First-principles data

Calculations on an ordered alloy with Se substituting for 1 of 16 Ge atoms in Ge in Fd-3m, no. 227 (neutral Ge15Se supercell, space group F-43m, uniaxial tension along [111], all other stress components relaxed) with r2SCAN meta-GGA yield a transverse strain (perpendicular to the load and to [1-10], at 15% tensile strain) of -2.3 %, a transverse strain (perpendicular to the load and to [1-10], at 16.2% tensile strain) of -2.4 %, a transverse strain (perpendicular to the load and to [1-10], at 17.5% tensile strain) of -2.5 %, a transverse strain (perpendicular to the load and to [1-10], at 20% tensile strain) of -2.6 % and a transverse strain (perpendicular to the load and to [1-10], at 22.5% tensile strain) of -2.7 %.
Calculations on cubic ZrN (zirconium nitride) in Fm-3m, no. 225 ([100] compression with full transverse and shear relaxation) with r2SCAN meta-GGA yield a transverse strain (perpendicular to the load and to [010], at 12% compressive strain) of 2.7 %.
Calculations on Rh in Fm-3m (in tension along [211], other stresses relaxed) with r2SCAN meta-GGA (remark: run without spin, though a magnetic state lies lower at the highest stress; past the first instability in r2SCAN) yield a transverse strain (along [01-1], at 10% tensile strain) of -2.1 %, a transverse strain (along [01-1], at 12.5% tensile strain) of -2.5 %, a transverse strain (along [01-1], at 15% tensile strain) of -3.0 % and a transverse strain (along [01-1], at 17.5% tensile strain) of -3.4 %.
With r2SCAN meta-GGA, we obtain for cubic TaC (tantalum carbide) in Fm-3m, no. 225 (under uniaxial tension along [110], all other stress components relaxed) (remark: past the first instability in r2SCAN) a transverse strain (along [001], at 25% tensile strain) of -4.0 %, a transverse strain (along [001], at 27.5% tensile strain) of -4.2 %, a transverse strain (along [001], at 30% tensile strain) of -4.5 %, a transverse strain (along [001], at 32.5% tensile strain) of -4.7 %, a transverse strain (along [001], at 35% tensile strain) of -5.0 % and a transverse strain (along [001], at 37.5% tensile strain) of -5.2 %.
With r2SCAN meta-GGA, we obtain for Al3Sc in Pm-3m (L12 structure, in tension along [221], other stresses relaxed) a transverse strain (perpendicular to the load and to [1-10], at 15% tensile strain) of -3.3 %, a transverse strain (perpendicular to the load and to [1-10], at 17.5% tensile strain) of -3.9 %, a transverse strain (perpendicular to the load and to [1-10], at 20% tensile strain) of -5.0 % and a transverse strain (perpendicular to the load and to [1-10], at 22.5% tensile strain) of -12.9 %.
Calculations on hexagonal WS2 (tungsten sulfide) in P63/mmc, no. 194 (2H, tensile loading ∥ [0001], uniaxial stress state) with r²SCAN+rVV10 yield a transverse strain (perpendicular to the load and to [2-1-10], at 12.5% tensile strain) of -0.1 %.
Calculations on cubic GaN (gallium nitride) in F-43m, no. 216 (under uniaxial tension along [110], all other stress components relaxed) with r2SCAN meta-GGA yield a transverse strain (perpendicular to the load and to [001], at 30% tensile strain) of 1.6 % and a transverse strain (perpendicular to the load and to [001], at 32.5% tensile strain) of 0.5 %.
With r2SCAN meta-GGA, we obtain for TiAl in P4/mmm (L10 structure, under a constant hydrostatic tension of 2 GPa, in tension along [001], other stresses relaxed, stress and strain counted from the hydrostatic state) (remark: past the first instability in r2SCAN) a transverse strain (along [100], at 20% tensile strain) of -4.2 %, a transverse strain (along [100], at 22.5% tensile strain) of -4.5 %, a transverse strain (along [100], at 25% tensile strain) of -4.6 %, a transverse strain (along [100], at 27.5% tensile strain) of -4.8 %, a transverse strain (along [100], at 30% tensile strain) of -4.9 % and a transverse strain (along [100], at 32.5% tensile strain) of -5.0 %.
With r2SCAN meta-GGA, we obtain for an ordered alloy with Be substituting for 1 of 8 Al atoms in AlN (aluminum nitride) in P63mc, no. 186 (wurtzite-type, uncharged Al7BeN8 cell in space group P3m1, [0001] tensile loading with all other stresses relaxed to zero) (remark: the cell distorts with no load, and only one orientation of that was followed) a transverse strain (perpendicular to the load and to [2-1-10], at 1% tensile strain) of -0.2 %, a transverse strain (perpendicular to the load and to [2-1-10], at 2.5% tensile strain) of -0.4 %, a transverse strain (perpendicular to the load and to [2-1-10], at 5% tensile strain) of -0.7 %, a transverse strain (perpendicular to the load and to [2-1-10], at 7.5% tensile strain) of -1.0 %, a transverse strain (perpendicular to the load and to [2-1-10], at 10% tensile strain) of -1.2 % and a transverse strain (perpendicular to the load and to [2-1-10], at 12.5% tensile strain) of -1.3 %.
With r2SCAN meta-GGA, we obtain for CaO in Fm-3m (in tension along [110], other stresses relaxed) a transverse strain (perpendicular to the load and to [001], at 15% tensile strain) of -1.5 %.
With r2SCAN meta-GGA, we obtain for cubic intermetallic PtAl2 in Fm-3m, no. 225 (cubic fluorite, constant equitriaxial tension of 2 GPa plus stretching along [111], other σ components relaxed, Δσ and Δε taken from the equitriaxial state) a transverse strain (along [1-10], at 1% tensile strain) of -0.3 %, a transverse strain (along [1-10], at 2.5% tensile strain) of -0.8 %, a transverse strain (along [1-10], at 5% tensile strain) of -1.7 %, a transverse strain (along [1-10], at 7.5% tensile strain) of -2.5 %, a transverse strain (along [1-10], at 10% tensile strain) of -3.3 % and a transverse strain (along [1-10], at 12.5% tensile strain) of -4.2 %.
Calculations on hexagonal WC (tungsten carbide) in P-6m2, no. 187 (WC prototype, [0001] tensile loading, all other stresses zero) with r2SCAN meta-GGA yield a transverse strain (perpendicular to the load and to [2-1-10], at 1% tensile strain) of -0.2 %, a transverse strain (perpendicular to the load and to [2-1-10], at 2.5% tensile strain) of -0.4 %, a transverse strain (perpendicular to the load and to [2-1-10], at 5% tensile strain) of -0.8 %, a transverse strain (perpendicular to the load and to [2-1-10], at 7.5% tensile strain) of -1.1 %, a transverse strain (perpendicular to the load and to [2-1-10], at 10% tensile strain) of -1.5 % and a transverse strain (perpendicular to the load and to [2-1-10], at 12.5% tensile strain) of -1.8 %.
With r2SCAN meta-GGA, we obtain for cubic RuSi (ruthenium silicide) in Pm-3m, no. 221 ([110] compression with full transverse and shear relaxation) (remark: run without spin, though a magnetic state lies lower at the highest stress; past the first instability in r2SCAN) a transverse strain (along [001], at 10% compressive strain) of 3.2 %, a transverse strain (along [001], at 12% compressive strain) of 5.2 %, a transverse strain (along [001], at 12.9% compressive strain) of 6.4 %, a transverse strain (along [001], at 14% compressive strain) of 8.1 % and a transverse strain (along [001], at 16% compressive strain) of 11.4 %.
Calculations on an ordered alloy with Os substituting for 1 of 16 Mo atoms in Mo in Im-3m, no. 229 (Mo15Os cell in Pm-3m, no net charge, uniaxial-stress tension in [100], other stress components zero) with r2SCAN meta-GGA yield a transverse strain (perpendicular to the load and to [010], at 1% tensile strain) of -0.3 %, a transverse strain (perpendicular to the load and to [010], at 2.5% tensile strain) of -0.6 %, a transverse strain (perpendicular to the load and to [010], at 5% tensile strain) of -1.3 %, a transverse strain (perpendicular to the load and to [010], at 7.5% tensile strain) of -1.9 %, a transverse strain (perpendicular to the load and to [010], at 10% tensile strain) of -2.6 % and a transverse strain (perpendicular to the load and to [010], at 11.2% tensile strain) of -3.0 %.
With r2SCAN meta-GGA, we obtain for cubic CdSe (cadmium selenide) in F-43m, no. 216 (under uniaxial tension along [111], all other stress components relaxed) a transverse strain (along [1-10], at 1% tensile strain) of -0.3 %, a transverse strain (along [1-10], at 2.5% tensile strain) of -0.8 %, a transverse strain (along [1-10], at 5% tensile strain) of -1.5 %, a transverse strain (along [1-10], at 7.5% tensile strain) of -2.1 %, a transverse strain (along [1-10], at 10% tensile strain) of -2.7 % and a transverse strain (along [1-10], at 12.5% tensile strain) of -3.2 %.
With r2SCAN meta-GGA, we obtain for hexagonal ZnO (zinc oxide) in P63mc, no. 186 (wurtzite, [2-1-10] tension at a fixed hydrostatic pressure of 8 GPa, other stress components relaxed, stress and strain relative to the hydrostatic state) a transverse strain (along [0001], at 1% tensile strain) of -0.3 %, a transverse strain (along [0001], at 2.5% tensile strain) of -0.8 %, a transverse strain (along [0001], at 5% tensile strain) of -1.7 %, a transverse strain (along [0001], at 7.5% tensile strain) of -2.6 %, a transverse strain (along [0001], at 10% tensile strain) of -3.6 % and a transverse strain (along [0001], at 12.5% tensile strain) of -4.9 %.